Simulation summary

Q: What does r2SCAN+D4 give for ordered In0.75Ga0.25As0.25Sb0.75 (R3m, no. 160)?
A: The enthalpy of formation is -0.23 eV/atom.

Task: estimate the MACE-MPA-0 (machine-learned potential) result for Ti4C2PSe (P-6m2, no. 187).
Answer: enthalpy of formation -1.04 eV/atom

Task: estimate the r2SCAN+D3(BJ) result for LuHAt2 (P63/mmc).
Answer: enthalpy of formation -1.26 eV/atom

Q: What does TPSS give for manganese(II) hexafluorotitanate (MnTiF6) (Fm-3m, no. 225)?
A: The enthalpy of formation is -3.06 eV/atom.

Task: estimate the DFT-LDA result for ordered Sn0.25Ge0.75Se0.25Te0.75 (R3m, no. 160).
Answer: enthalpy of formation -0.13 eV/atom

Task: estimate the r2SCAN+SOC result for Au3AgBa4Sb4 (C2, no. 5) (remark: doubtful: it includes the strain energy of another functional's geometry).
Answer: enthalpy of formation -1.00 eV/atom

Q: What does DFT (PBEsol) give for BaCaAuP (F-43m)?
A: The enthalpy of formation is -0.85 eV/atom.

Task: estimate the DFT-LDA result for ordered PbGe0.25Sn0.75 (Cmm2, no. 35).
Answer: enthalpy of formation 0.15 eV/atom

Task: estimate the DFT (PBEsol) result for Ga5Sb3Te3 (Pmm2, no. 25).
Answer: enthalpy of formation -0.18 eV/atom

Q: What does HSE06 hybrid DFT give for GaRu2Ti3 (P4/mmm, no. 123)?
A: The enthalpy of formation is -0.76 eV/atom.

Task: estimate the HSE06 hybrid DFT result for CuPdRhZr (Pmmm, no. 47) (remark: doubtful: it includes the strain energy of another functional's geometry).
Answer: enthalpy of formation -0.78 eV/atom

Task: estimate the HSE06 hybrid DFT result for Hf3Fe2Ni (P4/mmm).
Answer: enthalpy of formation -0.01 eV/atom